DFT results

r2SCAN+rVV10 predicts that Ti2Re (P-3m1) has a net magnetic moment of 0.00 μB per atom.

r2SCAN meta-GGA predicts that InTc2Hf3 (P4/mmm, tetragonal) has a net magnetic moment of 0.00 μB per atom.

r2SCANh gives InB15As8P8 (C2, monoclinic) a net magnetic moment of 0.00 μB per atom.

r2SCAN meta-GGA predicts that Tb3Pt4Ga4 (Immm) (remark: 4f moments left out) has a net magnetic moment of 0.00 μB per atom.

r2SCAN meta-GGA predicts that Ga8Ta7VF48 (P1) has a net magnetic moment of 0.03 μB per atom.

HSE06+D3 gives Ag2GeSe2S (Cmc2_1, orthorhombic) a net magnetic moment of 0.00 μB per atom.

r2SCAN meta-GGA gives CdLiNaO2 (P3m1, trigonal) a net magnetic moment of 0.00 μB per atom.

r2SCAN meta-GGA gives Rh3Zr7 (P6_3mc, hexagonal) a net magnetic moment of 0.00 μB per atom.

r2SCAN meta-GGA predicts that In2AgSbTe2 (Cm, monoclinic) has a net magnetic moment of 0.00 μB per atom.

r2SCAN meta-GGA gives PdBaO2 (Cmcm, orthorhombic) a net magnetic moment of 0.00 μB per atom.

r2SCAN meta-GGA predicts that TiCaAsTe (R3m, rhombohedral) (remark: the magnetic order is undecided) has a net magnetic moment of 0.00 μB per atom.

HSE06 hybrid DFT gives spinel Ni2GeO4 a net magnetic moment of 0.00 μB per atom.

HSE06+D3 gives Cu2GeSe2S (Cmc21) a net magnetic moment of 0.00 μB per atom.

r2SCAN meta-GGA gives Mn2Hf (P6_3/mmc, hexagonal) a net magnetic moment of 0.00 μB per atom.

r2SCAN+rVV10 gives ZnTi2N (Cmcm, orthorhombic) a net magnetic moment of 0.00 μB per atom.

r2SCANh gives Be2MgTe3 (Cmc2_1, orthorhombic) a net magnetic moment of 0.00 μB per atom.

r2SCAN meta-GGA gives PtBiTe (P2_13, cubic) a net magnetic moment of 0.00 μB per atom.

r2SCAN+U gives V2MgCu2O8 (P-1, triclinic) a net magnetic moment of 0.00 μB per atom.

r2SCAN meta-GGA gives Pt7TiCa2As3 (I-4m2, tetragonal) a net magnetic moment of 0.00 μB per atom.

HSE06+D3 predicts that MgAs2F12 (P-4m2, tetragonal) has a net magnetic moment of 0.00 μB per atom.

r2SCAN meta-GGA gives W5Y36TeO72 (P-1, triclinic) a net magnetic moment of 0.00 μB per atom.

r2SCAN meta-GGA predicts that Pd4B (C2/c, monoclinic) has a net magnetic moment of 0.00 μB per atom.

r2SCAN meta-GGA predicts that Ti3CaO (Cmcm, orthorhombic) (remark: the magnetic order is undecided) has a net magnetic moment of 0.04 μB per atom.

HSE06 hybrid DFT gives BeCd3Se4 (P-43m, cubic) a net magnetic moment of 0.00 μB per atom.